Computed values

At the rev-vdW-DF2//r2SCAN+rVV10 level, the etch step *Al + *OH + HF(g) + NH3(g) → *Al-F + H2O(g) + NH3(g) (HF turning OH into H2O, with NH3 as the proton's relay) on AlN(0001), with OH on three in four of the top Al atoms and H2O on the rest (1.00 nm² cell) (remark: not checked against measurements; a barrierless path may exist; a higher saddle may lie on the way; other bonds change too; the polar slab has an unscreened field; the saddle covers only a later part of the step; the saddle covers only part of the step; the surface is metastable, as it has a lower form) shows a reverse barrier from the adsorbed products of 0.63 eV.